Simulation summary

r²SCAN predicts that CaF₂ in Fm3̄m, no. 225 has a net spin moment of 0.00 μ_B/atom.
r²SCAN predicts that K₃Nb₃O₁₂B₂ in P31m, no. 157 has a net spin moment of 0.00 μ_B/atom.
r²SCAN predicts that Mo₂ZrCdS₆ in P6₃/mcm, no. 193 has a net spin moment of 0.00 μ_B/atom.
r²SCAN predicts that DyLaSi in Pnma, no. 62 (remark: 4f moments left out) has a net spin moment of 0.60 μ_B/atom.